First-principles data

Crystal, Case, Theory, Remark, Vineyard attempt frequency (along [001]) [THz], Magnitude of the saddle's imaginary frequency (along [001]) [THz]
niobium vacancy at the niobium/silicon-terminated (112̄0) face of NbSi₂ in the C40 structure, "bulk-terminated, minimum-surface-energy termination", r²SCAN, not checked against measurements; a lower path may exist; may not be converged with the cell's size; this ideal face wouldn't be stable in equilibrium, 83, 2.1